Computed values

When an O atom (neighbours Ga at 1.83 Å (which has 4 O), Ga at 1.85 Å (4 O), Zn at 1.98 Å (5 O); 3.2 Å from the defect) at an O vacancy holding one H (charge +1; as H on metal; the missing O was bonded to 2 In and 2 Zn; nearest metals Zn at 2.0 Å, Zn at 2.0 Å, In at 2.1 Å, Zn at 3.2 Å and Ga at 3.3 Å) in amorphous InGaZnO4 (cooled at 270 K/ps) is calculated with r²SCAN (remark: not checked against measurements; a learned potential made the glass; includes a lasting rearrangement of the glass; without the cell's charged background, about 0.2 eV higher per unit of positive charge; with the core hole its sign may differ), the initial-state O 1s core-level shift (CLS) from the mean O binding energy in the defect-free film is -0.20 eV and the O 1s binding energy shift without final-state effects, relative to the same atom in the absence of the defect is -0.56 eV.